tetragonal Be2Li3As2Cl (space group I4/mmm, No. 139) / r2SCAN meta-GGA / shear modulus μ: 32 GPa / E-modulus: 79 GPa
rhombohedral RuNaO3 (space group R-3c, No. 167) / r2SCAN meta-GGA / shear modulus μ: 81 GPa / E-modulus: 211 GPa
hexagonal ReCN (space group P-6m2, No. 187) / r2SCAN meta-GGA / shear modulus μ: 233 GPa / E-modulus: 582 GPa
TaAs (space group P63/mmc) / r2SCAN meta-GGA / shear modulus μ: 111 GPa / E-modulus: 276 GPa
hexagonal W2V3B4C3 (space group P-6m2, No. 187) / r2SCAN meta-GGA / shear modulus μ: 233 GPa / E-modulus: 567 GPa
cubic Ru2CrV (space group Fm-3m, No. 225) / r2SCAN meta-GGA / shear modulus μ: 105 GPa / E-modulus: 275 GPa
orthorhombic Cd3SeS2 (space group Fdd2, No. 43) / r2SCAN+rVV10 / shear modulus μ: 16 GPa / E-modulus: 43 GPa
tetragonal Sn2MnO6 (space group P4_2/mnm, No. 136) / r2SCAN+U / shear modulus μ: 107 GPa / E-modulus: 275 GPa
Cr5Mn4FeH10 (space group P4/m) / r2SCAN meta-GGA / shear modulus μ: 121 GPa / E-modulus: 283 GPa
cubic Fe3Mn4CaO12 (space group Im-3, No. 204) / r2SCAN meta-GGA / shear modulus μ: 92 GPa / E-modulus: 239 GPa
tetragonal V2OI2 (space group I4/mmm, No. 139) / r2SCAN+rVV10 / shear modulus μ: 25 GPa / E-modulus: 60 GPa
cubic CrSeBr (space group F-43m, No. 216) / r2SCAN+rVV10 / shear modulus μ: 21 GPa / E-modulus: 52 GPa